DFT results

Q: What does harmonic transition-state theory on rev-vdW-DF2 give for the reaction BHI* → BI* + H* on Mo(321) (remark: this method missed its lab check on barriers; a lower path, on which other bonds change too, may exist; further bonds break past the saddle)?
A: The log10(k_1/s⁻¹), forward step, T = 200 °C is 6.1, the log10(k_1/s⁻¹), forward step, T = 300 °C is 7.4, the log10(k_1/s⁻¹), forward step, T = 400 °C is 8.3 and the lg(k_rev/s⁻¹) at 300 °C, site-normalised, unit coverages is 6.2.

Q: What does harmonic transition-state theory on rev-vdW-DF2 give for the reaction Ru(PhEt)(chd)* → Ru(cyclo[CH2CHCHCHCHCH])(PhEt)* + H* on Ru(0001) precovered with 10.1 H per nm² (1.59 nm² cell, PhEt: ethylbenzene, chd: 1,3-cyclohexadiene) (remark: this method missed its lab check on clean surfaces' barriers; the search may have missed a lower arrangement of the layer; may be too fast, as any rise to the separated fragments isn't counted)?
A: The log10(k_1/s⁻¹), forward step, T = 200 °C is 1.7, the log10(k_1/s⁻¹), forward step, T = 300 °C is 3.7 and the log10(k_1/s⁻¹), forward step, T = 400 °C is 5.1.

Task: estimate the harmonic transition-state theory on RPBE//rev-vdW-DF2 result for RuO2* → RuO* + O* on the Al-terminated RuAl(100) surface (remark: an earlier saddle may be higher; only an estimate, as no saddle converged).
Answer: log10(k_1/s⁻¹), forward step, T = 200 °C 4.8, log10(k_1/s⁻¹), forward step, T = 300 °C 6.2, log10(k_1/s⁻¹), forward step, T = 400 °C 7.1, lg(k_rev/s⁻¹) at 300 °C, site-normalised, unit coverages 7.6 and log₁₀ of the surface reaction probability per collision from the gas phase at 300 °C 0.0

Task: estimate the harmonic transition-state theory on optB88-vdW//rev-vdW-DF2 result for the reaction cyclo[CH(O)CH2CH2CHCHCH]* + O* → cyclo[CH(O)CH2CHCHCHCH]* + OH* on Rh(111) (remark: the same calculation in rev-vdW-DF2 missed its lab check on barriers).
Answer: log10 k_fwd (s⁻¹ per site, unit coverages) at 200 °C 0.4, log10 k_fwd (s⁻¹ per site, unit coverages) at 300 °C 2.7, log10 k_fwd (s⁻¹ per site, unit coverages) at 400 °C 4.2 and lg(k_rev/s⁻¹) at 300 °C, site-normalised, unit coverages 3.8

Task: estimate the harmonic transition-state theory on rev-vdW-DF2 result for CH3CHCH(ads) → CH3CCH(ads) + H(ads) on tetragonal MoSi2(110) (Mo/Si termination) (remark: this method missed its lab check on barriers).
Answer: log10(k_1/s⁻¹), forward step, T = 200 °C 11.1, log10(k_1/s⁻¹), forward step, T = 300 °C 11.4, log10(k_1/s⁻¹), forward step, T = 400 °C 11.6 and lg(k_rev/s⁻¹) at 300 °C, site-normalised, unit coverages 6.6

Q: What does harmonic transition-state theory on r²SCAN+rVV10//rev-vdW-DF2 give for CH3CHO* → CH3CO* + H* on Ir(211) (remark: the same calculation in rev-vdW-DF2 missed its lab check on barriers)?
A: The log10(k_1/s⁻¹), forward step, T = 200 °C is 13.0, the log10(k_1/s⁻¹), forward step, T = 300 °C is 13.1, the log10(k_1/s⁻¹), forward step, T = 400 °C is 13.1, the lg(k_rev/s⁻¹) at 300 °C, site-normalised, unit coverages is 3.5 and the log₁₀ of the surface reaction probability per collision from the gas phase at 300 °C is 0.0.

Task: estimate the harmonic transition-state theory on optB88-vdW//rev-vdW-DF2 result for the reaction Rh(Me-amd)* → Rh* + Me-amd* on Si-terminated MnP-type RhSi(011) (axes b < a < c) (Me-amd: N,N'-dimethylacetamidinate) (remark: the same calculation in rev-vdW-DF2 missed its lab check on barriers).
Answer: log10(k_1/s⁻¹), forward step, T = 200 °C 4.7, log10(k_1/s⁻¹), forward step, T = 300 °C 6.1, log10(k_1/s⁻¹), forward step, T = 400 °C 7.0 and lg(k_rev/s⁻¹) at 300 °C, site-normalised, unit coverages 8.7

Task: estimate the harmonic transition-state theory on rev-vdW-DF2 result for the reaction Ni(iPr-amd)2* → Ni(CH3CH(CH2)NC(CH3)NCH(CH3)CH3)(iPr-amd)* + H* on Al/Ni-terminated NiAl(110) precovered with 8.5 H per nm² (1.64 nm² cell, iPr-amd: N,N'-diisopropylacetamidinate) (remark: this method missed its lab check on clean surfaces' barriers; may be too fast, as any rise to the separated fragments isn't counted).
Answer: log10(k_1/s⁻¹), forward step, T = 200 °C 1.8, log10(k_1/s⁻¹), forward step, T = 300 °C 3.9 and log10(k_1/s⁻¹), forward step, T = 400 °C 5.4

Task: estimate the harmonic transition-state theory on rev-vdW-DF2 result for the reaction H2O* + O* → 2 OH* on Al-terminated γ-TiAl(110) (remark: this method missed its lab check on barriers).
Answer: log10 k_fwd (s⁻¹ per site, unit coverages) at 200 °C 11.1, log10 k_fwd (s⁻¹ per site, unit coverages) at 300 °C 11.2, log10 k_fwd (s⁻¹ per site, unit coverages) at 400 °C 11.4 and lg(k_rev/s⁻¹) at 300 °C, site-normalised, unit coverages 13.1

Q: What does harmonic transition-state theory on RPBE//rev-vdW-DF2 give for the reaction BC* → B* + C* on Ru/Si-terminated CsCl-type RuSi(110) (remark: the surface itself rearranges)?
A: The log10(k_1/s⁻¹), forward step, T = 200 °C is -1.0, the log10(k_1/s⁻¹), forward step, T = 300 °C is 1.4 and the log10(k_1/s⁻¹), forward step, T = 400 °C is 3.2.

Task: estimate the harmonic transition-state theory on optB88-vdW//rev-vdW-DF2 result for the reaction Ni(Me-amd)2* + H* → Ni(Me-amd)* + HMe-amd* on Ni/Si-terminated NiSi(111) (HMe-amd: N,N'-dimethylacetamidine, Me-amd: N,N'-dimethylacetamidinate) (remark: the same calculation in rev-vdW-DF2 missed its lab check on barriers).
Answer: log10 k_fwd (s⁻¹ per site, unit coverages) at 200 °C -3.8, log10 k_fwd (s⁻¹ per site, unit coverages) at 300 °C -0.6, log10 k_fwd (s⁻¹ per site, unit coverages) at 400 °C 1.6 and lg(k_rev/s⁻¹) at 300 °C, site-normalised, unit coverages -6.5

Q: What does harmonic transition-state theory on r²SCAN+rVV10//rev-vdW-DF2 give for the elementary step *SiCl → *Cl + *Si on Cu(111) (remark: the same calculation in rev-vdW-DF2 missed its lab check on barriers)?
A: The log10(k_1/s⁻¹), forward step, T = 200 °C is 6.0, the log10(k_1/s⁻¹), forward step, T = 300 °C is 7.2, the log10(k_1/s⁻¹), forward step, T = 400 °C is 8.0 and the lg(k_rev/s⁻¹) at 300 °C, site-normalised, unit coverages is 8.5.

Q: What does harmonic transition-state theory on RPBE//rev-vdW-DF2 give for the reaction Co(Cp)* → Co* + (Cp)* on Si-terminated CoSi2(111) precovered with 16.1 Si per nm² (in-plane cell area 1.12 nm²)?
A: The log10(k_1/s⁻¹), forward step, T = 200 °C is -5.8, the log10(k_1/s⁻¹), forward step, T = 300 °C is -2.6, the log10(k_1/s⁻¹), forward step, T = 400 °C is -0.3 and the lg(k_rev/s⁻¹) at 300 °C, site-normalised, unit coverages is 9.3.

Q: What does harmonic transition-state theory on rev-vdW-DF2 give for *CHCHCH → *C2H2 + *CH on the Si-terminated (111) facet of NiSi2 (remark: this method missed its lab check on barriers)?
A: The log10(k_1/s⁻¹), forward step, T = 200 °C is -12.0, the log10(k_1/s⁻¹), forward step, T = 300 °C is -7.6, the log10(k_1/s⁻¹), forward step, T = 400 °C is -4.5 and the lg(k_rev/s⁻¹) at 300 °C, site-normalised, unit coverages is 2.3.

Q: What does harmonic transition-state theory on RPBE//rev-vdW-DF2 give for SiH2F* → SiH2* + F* on W(110)?
A: The log10(k_1/s⁻¹), forward step, T = 200 °C is 4.5, the log10(k_1/s⁻¹), forward step, T = 300 °C is 6.0, the log10(k_1/s⁻¹), forward step, T = 400 °C is 7.0 and the lg(k_rev/s⁻¹) at 300 °C, site-normalised, unit coverages is 8.3.

Task: estimate the harmonic transition-state theory on r²SCAN+rVV10//rev-vdW-DF2 result for MoCl2* + H* → MoCl* + HCl* on Si-terminated Mo5Si3(110) (remark: the same calculation in rev-vdW-DF2 missed its lab check on barriers; only an estimate, as no saddle converged).
Answer: log10 k_fwd (s⁻¹ per site, unit coverages) at 200 °C -9.7, log10 k_fwd (s⁻¹ per site, unit coverages) at 300 °C -5.2, log10 k_fwd (s⁻¹ per site, unit coverages) at 400 °C -2.1 and lg(k_rev/s⁻¹) at 300 °C, site-normalised, unit coverages 12.7

Q: What does harmonic transition-state theory on optB88-vdW//rev-vdW-DF2 give for the reaction MoCpN* → MoN* + (Cp)* on Mo/N-terminated β-Mo2N(001) (remark: the same calculation in rev-vdW-DF2 missed its lab check on barriers; DFT didn't follow the whole path)?
A: The log10(k_1/s⁻¹), forward step, T = 200 °C is 3.5, the log10(k_1/s⁻¹), forward step, T = 300 °C is 5.0, the log10(k_1/s⁻¹), forward step, T = 400 °C is 6.1 and the lg(k_rev/s⁻¹) at 300 °C, site-normalised, unit coverages is 10.7.

Q: What does harmonic transition-state theory on RPBE//rev-vdW-DF2 give for the reaction TiCpCl2* → TiCpCl* + Cl* on Si-terminated C49-TiSi2(021) (axes a < c < b) (remark: the surface itself rearranges; a much lower path may exist)?
A: The log10(k_1/s⁻¹), forward step, T = 200 °C is 7.0, the log10(k_1/s⁻¹), forward step, T = 300 °C is 8.1, the log10(k_1/s⁻¹), forward step, T = 400 °C is 8.9 and the lg(k_rev/s⁻¹) at 300 °C, site-normalised, unit coverages is 7.2.